Relaxed structures from a DFT study of Nb at the coincidence interface of Ru(0001) with Ti-terminated TiN(111)

They can include metastable forms and reference structures, such as a clean host or a free molecule. Learned potentials proposed many of the starting structures, and made any amorphous part.

A periodic cell (N39NbRu95Ti52), relaxed in r2SCAN with the first 42 atoms held:
187
Lattice="10.8172 0 0 -5.4086 9.368 0 5.4086 -3.1227 22.3658" pbc="T T T"
N 11.245 -1.65 18.346
N 12.058 1.209 18.323
N 4.123 1.935 18.346
N 9.988 3.342 18.346
N 8.332 -2.351 18.398
N 14.12 -0.964 18.357
N 6.186 -0.238 18.398
N 9.146 0.509 18.357
N 7.038 2.648 18.37
N 2.091 4.081 18.357
N 4.997 4.837 18.37
N 7.913 5.509 18.37
N 0.021 6.216 18.398
Ti 4.906 -1.505 19.528
Ti 7.875 -0.608 19.528
Ti 10.822 0.037 19.503
Ti 2.873 0.724 19.503
Ti 5.772 1.468 19.542
Ti 11.661 2.865 19.503
Ti 6.649 4.332 19.535
Ti 9.567 5.004 19.542
Ti 1.758 5.74 19.528
Ti 4.608 6.523 19.542
Ti 12.869 -2.195 19.551
Ti 8.705 2.208 19.551
Ti 3.782 3.613 19.551
Ru 5.323 3.512 21.736
Ru 8.022 3.593 21.736
Ru 6.603 5.89 21.736
Ru 10.685 -1.152 21.754
Ru 13.416 -1.059 21.762
Ru 3.972 1.2 21.754
Ru 6.758 1.179 21.762
Ru 9.415 1.167 21.762
Ru 12.058 1.209 21.77
Ru 2.526 3.518 21.762
Ru 10.7 3.578 21.754
Ru 3.865 5.813 21.762
Ru 9.325 6.002 21.762
Ru 8.022 -1.197 21.864
Ru 5.342 -1.083 21.864
Ru 1.175 5.907 21.864
Ru 5.272 0.409 1.528
Ru 7.973 0.439 1.533
Ru 3.948 2.765 1.548
Ru 6.633 2.769 1.518
Ru -0.088 5.11 1.532
Ru 2.607 5.133 1.526
Ru 5.294 5.126 1.518
Ru 8.005 5.108 1.522
Ru -1.463 7.43 1.532
Ru 1.236 7.457 1.506
Ru 3.93 7.487 1.533
Ru 2.586 0.403 1.581
Ru 10.676 0.448 1.588
Ru 1.262 2.786 1.58
Ru 9.353 2.785 1.55
Ru 6.633 7.455 1.55
Ru 6.63 -0.36 3.636
Ru 5.293 1.985 3.643
Ru 7.989 2.005 3.634
Ru -1.468 4.346 3.646
Ru 3.942 4.337 3.64
Ru 6.64 4.336 3.641
Ru -2.826 6.671 3.646
Ru -0.112 6.678 3.647
Ru 2.573 6.684 3.631
Ru 5.284 6.677 3.635
Ru 1.226 -0.363 3.661
Ru 3.944 -0.369 3.652
Ru 9.323 -0.346 3.67
Ru -0.128 2.014 3.662
Ru 2.597 1.992 3.667
Ru 1.245 4.353 3.652
Ru 2.583 0.424 5.787
Ru 5.287 0.431 5.817
Ru 7.968 0.457 5.793
Ru 10.692 0.45 5.781
Ru 1.234 2.787 5.786
Ru 3.951 2.775 5.81
Ru 6.641 2.784 5.814
Ru 9.33 2.794 5.813
Ru -0.125 5.128 5.819
Ru 2.59 5.121 5.815
Ru 5.287 5.113 5.816
Ru 7.979 5.121 5.817
Ru 3.924 7.44 5.794
Ru 6.616 7.449 5.816
Ru -1.484 7.452 5.819
Ru 1.233 7.466 5.823
Ru 3.92 -0.35 7.91
Ru 12.04 -0.359 7.885
Ru 6.618 -0.347 7.949
Ru 2.592 1.98 7.877
Ru 5.307 1.991 7.929
Ru 7.997 2.044 7.937
Ru 10.698 2.051 7.886
Ru 1.237 4.341 7.909
Ru 3.937 4.315 7.928
Ru 9.333 4.368 7.933
Ru 2.556 6.65 7.946
Ru 5.278 6.646 7.939
Ru -0.136 6.692 7.943
Ru 7.955 6.688 7.935
Nb 9.331 -0.352 7.97
Ru 6.632 4.336 7.96
Ru 2.527 0.396 9.973
Ru 10.672 0.525 10.022
Ru 1.294 2.774 9.964
Ru 5.258 0.37 10.064
Ru 7.952 0.479 10.141
Ru 3.951 2.673 10.065
Ru 6.671 2.788 10.096
Ru 9.41 2.861 10.077
Ru 2.58 5.082 10.075
Ru 5.258 5.073 10.096
Ru -0.064 5.157 10.071
Ru 7.957 5.163 10.094
Ru -1.508 7.478 10.078
Ru 1.226 7.475 10.075
Ru 3.871 7.473 10.133
Ru 6.516 7.5 10.076
Ti 5.02 -1.438 12.33
Ti 7.903 -0.75 12.347
Ti 10.83 -0.11 12.321
Ti 2.991 0.79 12.306
Ti 5.847 1.485 12.284
Ti 8.708 2.138 12.307
Ti 0.73 2.919 12.307
Ti 3.739 3.657 12.295
Ti 6.655 4.331 12.299
Ti 9.52 5.048 12.283
Ti 1.642 5.795 12.332
Ti 4.591 6.45 12.292
Ti 7.529 7.195 12.292
N 12.527 -0.472 13.44
N 10.384 1.641 13.447
N 2.466 2.44 13.436
N 9.568 -1.219 13.498
N 4.596 0.254 13.477
N 7.469 0.943 13.497
N 5.391 3.149 13.465
N 8.303 3.825 13.469
N 0.393 4.578 13.478
N 3.31 5.316 13.494
N 6.264 6.011 13.468
N -1.64 6.725 13.488
N 1.244 7.451 13.515
Ti 12.063 1.205 14.637
Ti 11.242 -1.68 14.677
Ti 3.332 -0.955 14.667
Ti 6.226 -0.238 14.685
Ti 9.148 0.485 14.679
Ti 4.153 1.937 14.671
Ti 7.051 2.639 14.681
Ti 9.975 3.361 14.674
Ti 2.072 4.091 14.667
Ti 4.988 4.826 14.679
Ti 7.917 5.521 14.678
Ti 0.003 6.242 14.684
Ti 2.91 6.981 14.691
N 12.905 -2.16 15.913
N 4.988 -1.44 15.938
N 7.895 -0.713 15.941
N 10.818 0.004 15.903
N 2.908 0.73 15.899
N 5.808 1.451 15.924
N 8.722 2.162 15.914
N 11.641 2.886 15.899
N 3.737 3.62 15.912
N 6.651 4.33 15.919
N 9.566 5.039 15.925
N 1.66 5.772 15.939
N 4.581 6.497 15.928
Ti 6.65 -1.915 17.201
Ti 9.565 -1.19 17.171
Ti 12.486 -0.471 17.153
Ti 4.564 0.247 17.168
Ti 7.47 0.969 17.165
Ti 10.393 1.678 17.154
Ti 2.482 2.418 17.153
Ti 5.386 3.138 17.159
Ti 8.316 3.831 17.158
Ti 0.412 4.567 17.17
Ti 3.329 5.3 17.163
Ti 6.25 6.021 17.158
Ti 9.152 6.721 17.164

A periodic cell (N39NbRu95Ti52), relaxed in r2SCAN with the first 42 atoms held:
187
Lattice="10.8172 0 0 -5.4086 9.368 0 5.4086 -3.1227 22.3658" pbc="T T T"
N 11.245 -1.65 18.346
N 12.058 1.209 18.323
N 4.123 1.935 18.346
N 9.988 3.342 18.346
N 8.332 -2.351 18.398
N 14.12 -0.964 18.357
N 6.186 -0.238 18.398
N 9.146 0.509 18.357
N 7.038 2.648 18.37
N 2.091 4.081 18.357
N 4.997 4.837 18.37
N 7.913 5.509 18.37
N 0.021 6.216 18.398
Ti 4.906 -1.505 19.528
Ti 7.875 -0.608 19.528
Ti 10.822 0.037 19.503
Ti 2.873 0.724 19.503
Ti 5.772 1.468 19.542
Ti 11.661 2.865 19.503
Ti 6.649 4.332 19.535
Ti 9.567 5.004 19.542
Ti 1.758 5.74 19.528
Ti 4.608 6.523 19.542
Ti 12.869 -2.195 19.551
Ti 8.705 2.208 19.551
Ti 3.782 3.613 19.551
Ru 5.323 3.512 21.736
Ru 8.022 3.593 21.736
Ru 6.603 5.89 21.736
Ru 10.685 -1.152 21.754
Ru 13.416 -1.059 21.762
Ru 3.972 1.2 21.754
Ru 6.758 1.179 21.762
Ru 9.415 1.167 21.762
Ru 12.058 1.209 21.77
Ru 2.526 3.518 21.762
Ru 10.7 3.578 21.754
Ru 3.865 5.813 21.762
Ru 9.325 6.002 21.762
Ru 8.022 -1.197 21.864
Ru 5.342 -1.083 21.864
Ru 1.175 5.907 21.864
Ru 5.273 0.408 1.527
Ru 7.968 0.438 1.527
Ru 3.945 2.766 1.546
Ru 6.632 2.768 1.52
Ru 9.35 2.784 1.546
Ru -0.09 5.109 1.532
Ru 2.605 5.133 1.532
Ru 5.291 5.126 1.518
Ru 8.004 5.106 1.52
Ru -1.465 7.43 1.533
Ru 1.233 7.456 1.505
Ru 3.929 7.484 1.533
Ru 2.581 0.401 1.586
Ru 10.678 0.447 1.588
Ru 1.259 2.784 1.585
Ru 6.629 7.455 1.552
Ru 3.944 -0.377 3.639
Ru 6.63 -0.356 3.645
Ru 9.314 -0.353 3.643
Ru 5.293 1.983 3.641
Ru 7.98 1.997 3.64
Ru -1.471 4.344 3.644
Ru 3.938 4.338 3.643
Ru 6.635 4.331 3.642
Ru -2.821 6.67 3.637
Ru -0.119 6.675 3.648
Ru 2.577 6.685 3.646
Ru 5.264 6.677 3.639
Ru 1.218 -0.358 3.685
Ru -0.126 2.013 3.661
Ru 2.587 1.995 3.66
Ru 1.241 4.351 3.656
Ru 2.589 0.433 5.774
Ru 5.279 0.429 5.816
Ru 7.972 0.441 5.816
Ru 10.656 0.443 5.776
Ru 1.228 2.776 5.794
Ru 3.943 2.772 5.806
Ru 6.632 2.782 5.818
Ru 9.324 2.796 5.806
Ru -0.135 5.125 5.819
Ru 2.584 5.118 5.818
Ru 5.279 5.111 5.816
Ru 7.974 5.12 5.815
Ru 6.614 7.429 5.79
Ru -1.498 7.457 5.826
Ru 1.22 7.46 5.822
Ru 3.922 7.46 5.824
Ru 3.93 -0.355 7.927
Ru 9.288 -0.35 7.93
Nb 12.004 -0.352 7.932
Ru 6.622 -0.338 7.941
Ru 2.588 2.002 7.884
Ru 5.292 1.987 7.932
Ru 7.993 2.017 7.928
Ru 10.674 2.047 7.893
Ru 1.224 4.34 7.909
Ru 3.931 4.309 7.929
Ru 9.316 4.365 7.927
Ru 5.229 6.637 7.944
Ru -0.152 6.69 7.941
Ru 2.563 6.668 7.943
Ru 7.962 6.671 7.938
Ru 6.621 4.341 7.96
Ru 2.465 0.382 10.041
Ru 10.581 0.547 10.036
Ru 1.267 2.765 9.967
Ru 5.257 0.369 10.072
Ru 7.944 0.453 10.07
Ru 3.942 2.674 10.067
Ru 6.663 2.782 10.095
Ru 9.391 2.877 10.069
Ru 2.562 5.088 10.074
Ru 5.243 5.057 10.099
Ru -0.078 5.156 10.067
Ru 7.94 5.159 10.101
Ru -1.529 7.472 10.085
Ru 1.207 7.469 10.062
Ru 3.848 7.499 10.081
Ru 6.505 7.467 10.129
Ti 5.026 -1.432 12.333
Ti 7.909 -0.749 12.334
Ti 10.887 -0.113 12.311
Ti 3.019 0.794 12.31
Ti 5.857 1.485 12.286
Ti 8.709 2.129 12.291
Ti 0.747 2.911 12.311
Ti 3.75 3.659 12.296
Ti 6.664 4.33 12.302
Ti 9.529 5.047 12.287
Ti 1.648 5.797 12.325
Ti 4.605 6.455 12.291
Ti 7.537 7.194 12.306
N 10.396 1.638 13.439
N 2.479 2.439 13.438
N 9.582 -1.214 13.48
N 12.548 -0.472 13.461
N 4.607 0.253 13.49
N 7.481 0.941 13.489
N 5.4 3.15 13.467
N 8.314 3.819 13.465
N 0.4 4.578 13.475
N 3.32 5.318 13.489
N 6.271 6.01 13.469
N -1.63 6.724 13.493
N 1.254 7.453 13.511
Ti 12.075 1.208 14.644
Ti 11.247 -1.681 14.682
Ti 3.344 -0.956 14.675
Ti 6.239 -0.237 14.684
Ti 9.16 0.481 14.665
Ti 4.163 1.939 14.675
Ti 7.062 2.636 14.677
Ti 9.98 3.358 14.673
Ti 2.079 4.095 14.665
Ti 4.995 4.827 14.681
Ti 7.922 5.519 14.681
Ti 0.012 6.242 14.683
Ti 2.917 6.981 14.685
N 12.91 -2.162 15.916
N 4.996 -1.44 15.939
N 7.903 -0.713 15.937
N 10.822 0.005 15.902
N 2.914 0.731 15.903
N 5.816 1.451 15.925
N 8.728 2.16 15.911
N 11.646 2.887 15.899
N 3.741 3.621 15.912
N 6.656 4.329 15.919
N 9.572 5.038 15.923
N 1.667 5.773 15.936
N 4.585 6.499 15.925
Ti 6.652 -1.915 17.2
Ti 9.566 -1.189 17.168
Ti 12.488 -0.471 17.154
Ti 4.567 0.247 17.169
Ti 7.475 0.97 17.163
Ti 10.394 1.677 17.152
Ti 2.485 2.418 17.154
Ti 5.39 3.138 17.158
Ti 8.318 3.831 17.157
Ti 0.416 4.566 17.168
Ti 3.332 5.301 17.162
Ti 6.253 6.021 17.16
Ti 9.155 6.719 17.166

A periodic cell (N39NbRu95Ti52), relaxed in r2SCAN with the first 42 atoms held:
187
Lattice="10.8172 0 0 -5.4086 9.368 0 5.4086 -3.1227 22.3658" pbc="T T T"
N 11.245 -1.65 18.346
N 12.058 1.209 18.323
N 4.123 1.935 18.346
N 9.988 3.342 18.346
N 8.332 -2.351 18.398
N 14.12 -0.964 18.357
N 6.186 -0.238 18.398
N 9.146 0.509 18.357
N 7.038 2.648 18.37
N 2.091 4.081 18.357
N 4.997 4.837 18.37
N 7.913 5.509 18.37
N 0.021 6.216 18.398
Ti 4.906 -1.505 19.528
Ti 7.875 -0.608 19.528
Ti 10.822 0.037 19.503
Ti 2.873 0.724 19.503
Ti 5.772 1.468 19.542
Ti 11.661 2.865 19.503
Ti 6.649 4.332 19.535
Ti 9.567 5.004 19.542
Ti 1.758 5.74 19.528
Ti 4.608 6.523 19.542
Ti 12.869 -2.195 19.551
Ti 8.705 2.208 19.551
Ti 3.782 3.613 19.551
Ru 5.323 3.512 21.736
Ru 8.022 3.593 21.736
Ru 6.603 5.89 21.736
Ru 10.685 -1.152 21.754
Ru 13.416 -1.059 21.762
Ru 3.972 1.2 21.754
Ru 6.758 1.179 21.762
Ru 9.415 1.167 21.762
Ru 12.058 1.209 21.77
Ru 2.526 3.518 21.762
Ru 10.7 3.578 21.754
Ru 3.865 5.813 21.762
Ru 9.325 6.002 21.762
Ru 8.022 -1.197 21.864
Ru 5.342 -1.083 21.864
Ru 1.175 5.907 21.864
Ru 5.28 0.406 1.531
Ru 7.978 0.437 1.535
Ru 3.954 2.763 1.546
Ru 6.641 2.765 1.52
Ru 9.36 2.781 1.547
Ru -0.08 5.106 1.53
Ru 2.615 5.132 1.528
Ru 5.3 5.124 1.519
Ru 8.013 5.105 1.518
Ru -1.456 7.427 1.526
Ru 1.243 7.454 1.5
Ru 3.937 7.481 1.528
Ru 6.64 7.453 1.546
Ru 2.592 0.401 1.581
Ru 10.687 0.446 1.584
Ru 1.269 2.782 1.583
Ru 3.956 -0.373 3.646
Ru 6.648 -0.359 3.641
Ru 9.338 -0.35 3.647
Ru 5.308 1.978 3.638
Ru 8 1.995 3.645
Ru -1.454 4.343 3.638
Ru 3.954 4.334 3.641
Ru 6.651 4.333 3.635
Ru -2.812 6.665 3.638
Ru -0.101 6.669 3.638
Ru 2.595 6.679 3.642
Ru 5.292 6.671 3.64
Ru 1.238 -0.362 3.666
Ru -0.11 2.003 3.666
Ru 2.611 1.987 3.668
Ru 1.26 4.348 3.652
Ru 2.604 0.419 5.784
Ru 5.306 0.435 5.804
Ru 8.002 0.436 5.817
Ru 10.706 0.445 5.78
Ru 1.256 2.777 5.794
Ru 3.975 2.767 5.813
Ru 6.651 2.777 5.802
Ru 9.364 2.791 5.791
Ru -0.106 5.117 5.814
Ru 2.612 5.116 5.822
Ru 5.305 5.103 5.815
Ru 8 5.114 5.807
Ru -1.465 7.441 5.806
Ru 1.253 7.444 5.796
Ru 3.941 7.44 5.799
Ru 6.645 7.436 5.801
Ru 3.952 -0.367 7.892
Ru 6.651 -0.369 7.911
Ru 9.383 -0.357 7.884
Ru 12.049 -0.362 7.862
Ru 2.629 1.972 7.878
Ru 5.339 1.975 7.936
Ru 8.033 2.026 7.921
Ru 10.712 2.017 7.891
Ru 1.262 4.334 7.911
Ru 3.965 4.304 7.933
Ru 6.657 4.332 7.945
Ru 9.355 4.355 7.924
Ru -0.11 6.678 7.926
Ru 5.287 6.658 7.92
Ru 7.981 6.676 7.926
Ru 2.6 6.674 7.952
Ru 2.579 0.374 9.951
Nb 8.03 0.507 9.993
Ru 10.755 0.509 9.982
Ru 1.321 2.761 9.964
Ru 5.273 0.348 10.085
Ru 3.991 2.656 10.071
Ru 6.677 2.799 10.11
Ru 9.483 2.89 10.086
Ru 2.609 5.105 10.074
Ru 5.286 5.087 10.098
Ru 7.982 5.146 10.088
Ru -0.03 5.151 10.065
Ru 1.233 7.413 10.068
Ru -1.468 7.456 10.06
Ru 3.903 7.464 10.077
Ru 6.542 7.497 10.059
Ti 5.013 -1.428 12.333
Ti 10.798 -0.096 12.312
Ti 2.973 0.797 12.301
Ti 5.835 1.497 12.296
Ti 8.692 2.16 12.329
Ti 0.718 2.918 12.308
Ti 3.726 3.657 12.292
Ti 6.647 4.338 12.312
Ti 9.517 5.059 12.285
Ti 1.63 5.79 12.337
Ti 4.588 6.446 12.299
Ti 7.521 7.198 12.286
Ti 7.883 -0.766 12.399
N 12.508 -0.468 13.431
N 2.455 2.443 13.437
N 9.555 -1.225 13.499
N 4.579 0.261 13.481
N 7.456 0.945 13.509
N 10.371 1.646 13.451
N 5.381 3.156 13.472
N 8.299 3.835 13.477
N 0.385 4.579 13.481
N 3.306 5.315 13.496
N 6.259 6.017 13.47
N -1.648 6.732 13.489
N 1.233 7.45 13.524
Ti 12.052 1.206 14.637
Ti 11.23 -1.676 14.673
Ti 3.32 -0.954 14.665
Ti 6.213 -0.232 14.696
Ti 9.137 0.486 14.685
Ti 4.141 1.94 14.672
Ti 7.045 2.637 14.684
Ti 9.969 3.366 14.679
Ti 2.066 4.091 14.668
Ti 4.98 4.828 14.684
Ti 7.912 5.529 14.679
Ti -0.003 6.245 14.686
Ti 2.901 6.975 14.7
N 12.899 -2.156 15.914
N 4.981 -1.437 15.939
N 7.889 -0.713 15.945
N 10.813 0.005 15.904
N 2.901 0.732 15.899
N 5.801 1.454 15.928
N 8.718 2.164 15.919
N 11.638 2.887 15.901
N 3.731 3.621 15.914
N 6.648 4.332 15.92
N 9.561 5.043 15.928
N 1.655 5.771 15.942
N 4.577 6.499 15.929
Ti 6.647 -1.913 17.204
Ti 9.564 -1.189 17.172
Ti 12.484 -0.47 17.152
Ti 4.56 0.247 17.17
Ti 7.469 0.971 17.169
Ti 10.39 1.679 17.154
Ti 2.48 2.418 17.154
Ti 5.382 3.139 17.161
Ti 8.312 3.832 17.159
Ti 0.411 4.568 17.17
Ti 3.327 5.301 17.166
Ti 6.249 6.023 17.16
Ti 9.15 6.723 17.165

A slab (N39NbRu95Ti52, net moment 8.2 μB), relaxed in r2SCAN with the first 42 atoms held:
187
Lattice="10.8172 0 0 -5.4086 9.368 0 0 0 33.02" pbc="T T F"
N 9.146 0.509 12.517
N 1.241 1.209 12.483
N 4.123 1.935 12.506
N 7.038 2.648 12.53
N -0.829 3.342 12.506
N 2.091 4.081 12.517
N 4.997 4.837 12.53
N -2.904 5.509 12.53
N 5.836 7.718 12.506
N -2.106 8.404 12.517
N 0.021 6.216 12.559
N 2.923 7.017 12.559
N 0.777 9.129 12.559
Ti 0.005 0.037 13.664
Ti 2.873 0.724 13.664
Ti 5.772 1.468 13.702
Ti 8.705 2.208 13.712
Ti 0.844 2.865 13.664
Ti 3.782 3.613 13.712
Ti 6.649 4.331 13.696
Ti -1.25 5.003 13.702
Ti 1.758 5.74 13.688
Ti 4.608 6.523 13.702
Ti -3.357 7.173 13.712
Ti -0.503 7.863 13.688
Ti 2.466 8.76 13.688
Ru 1.241 1.209 15.93
Ru 3.972 1.2 15.915
Ru 6.758 1.179 15.923
Ru 9.415 1.167 15.922
Ru 2.525 3.518 15.922
Ru 5.323 3.512 15.897
Ru -0.117 3.578 15.915
Ru 8.022 3.593 15.897
Ru 3.865 5.813 15.923
Ru 6.602 5.89 15.897
Ru -1.492 6.002 15.923
Ru 5.276 8.216 15.915
Ru -2.811 8.309 15.922
Ru 1.175 5.907 16.024
Ru 2.613 8.171 16.024
Ru -0.067 8.285 16.024
Ti 10.809 0.005 6.502
Ti 2.908 0.729 6.502
Ti 5.818 1.448 6.502
Ti 8.728 2.169 6.502
Ti 0.822 2.892 6.503
Ti 3.737 3.613 6.501
Ti 6.649 4.332 6.499
Ti -1.256 5.053 6.502
Ti 1.656 5.774 6.506
Ti 4.568 6.492 6.502
Ti -3.335 7.213 6.502
Ti -0.422 7.935 6.506
Ti 2.487 8.654 6.506
N 4.569 0.247 7.622
N 7.478 0.968 7.622
N -0.425 1.689 7.616
N 2.49 2.412 7.616
N 5.4 3.132 7.618
N 8.313 3.849 7.618
N 0.41 4.572 7.621
N 3.322 5.296 7.622
N 6.236 6.013 7.618
N -1.669 6.731 7.622
N 1.241 7.454 7.625
N 4.152 8.175 7.621
N -3.75 8.894 7.616
Ti 9.142 0.491 8.828
Ti 1.241 1.209 8.82
Ti 4.154 1.928 8.829
Ti 7.062 2.649 8.828
Ti -0.838 3.372 8.829
Ti 2.078 4.093 8.828
Ti 4.987 4.816 8.828
Ti -2.917 5.53 8.828
Ti -0.003 6.252 8.836
Ti 2.905 6.977 8.836
Ti 5.816 7.695 8.829
Ti -2.088 8.41 8.828
Ti 0.822 9.133 8.836
N 10.809 0.006 10.068
N 2.907 0.728 10.068
N 5.812 1.45 10.08
N 8.722 2.166 10.074
N 0.824 2.892 10.068
N 3.738 3.619 10.074
N 6.649 4.331 10.078
N -1.254 5.047 10.08
N 1.66 5.777 10.089
N 4.573 6.498 10.08
N -3.329 7.209 10.074
N -0.421 7.93 10.089
N 2.484 8.656 10.089
Ti 4.563 0.242 11.334
Ti 7.467 0.97 11.333
Ti -0.428 1.68 11.322
Ti 2.483 2.419 11.322
Ti 5.387 3.138 11.325
Ti 8.314 3.834 11.324
Ti 0.416 4.57 11.335
Ti 3.329 5.304 11.332
Ti 6.246 6.021 11.324
Ti -1.666 6.72 11.333
Ti 4.151 8.183 11.334
Ti -3.742 8.895 11.322
Ti 1.241 7.454 11.361
Ru -0.113 2.002 18.045
Ru 2.602 1.983 18.043
Ru 6.649 4.332 18.032
Ru -4.182 9.01 18.045
Ru 5.324 1.983 18.056
Ru 8.02 2.009 18.055
Ru 1.228 4.331 18.072
Ru 3.948 4.305 18.054
Ru -1.475 4.36 18.057
Ru 2.587 6.648 18.111
Ru -2.843 6.682 18.066
Ru -0.135 6.691 18.113
Ru 5.275 6.653 18.058
Ru -1.46 9.024 18.074
Ru 1.264 9.026 18.11
Ru 3.949 9.007 18.073
Ru 1.236 1.209 20.155
Ru 3.949 1.216 20.167
Ru 6.66 1.222 20.178
Ru 9.356 1.212 20.17
Ru -0.122 3.549 20.167
Ru 2.592 3.542 20.167
Ru 5.301 3.545 20.163
Ru 7.999 3.556 20.17
Ru -1.483 5.896 20.175
Ru 1.232 5.888 20.194
Ru 3.948 5.877 20.173
Ru 6.641 5.889 20.166
Ru -2.824 8.239 20.167
Ru -0.114 8.245 20.199
Ru 2.601 8.232 20.198
Ru 5.3 8.227 20.172
Ru -0.115 1.99 22.327
Ru 2.588 1.989 22.322
Ru 5.296 1.989 22.331
Ru 8.002 1.993 22.34
Ru -1.473 4.332 22.324
Ru 1.238 4.328 22.324
Ru 3.94 4.328 22.325
Ru 6.652 4.331 22.312
Ru -2.822 6.677 22.346
Ru -0.119 6.681 22.325
Ru 2.591 6.675 22.332
Ru 5.294 6.68 22.324
Ru -4.177 9.014 22.321
Ru -1.466 9.014 22.322
Ru 1.238 9.018 22.34
Ru 3.947 9.017 22.338
Ru 1.237 1.21 24.457
Ru 3.942 1.21 24.457
Ru 6.646 1.21 24.474
Ru 9.351 1.209 24.475
Ru -0.116 3.55 24.456
Ru 2.589 3.551 24.461
Ru 5.295 3.55 24.455
Ru 7.997 3.559 24.485
Ru -1.47 5.894 24.477
Ru 1.238 5.893 24.459
Ru 3.942 5.892 24.454
Ru 6.649 5.893 24.478
Ru -2.818 8.233 24.481
Ru -0.12 8.232 24.488
Ru 2.591 8.235 24.478
Ru 5.302 8.232 24.487
Ru -0.116 1.989 26.519
Ru 2.592 1.976 26.499
Ru 5.299 1.991 26.52
Ru 7.999 2.013 26.529
Ru -1.441 4.273 26.526
Ru 1.223 4.34 26.499
Ru 3.958 4.34 26.5
Ru 6.619 4.275 26.526
Ru -0.05 6.682 26.526
Ru 2.59 6.674 26.518
Ru 5.232 6.678 26.526
Ru 1.222 9.005 26.526
Ru 3.963 9.005 26.527
Ru -4.205 9.069 26.526
Ru -1.427 9.07 26.525
Nb -2.819 6.673 26.621
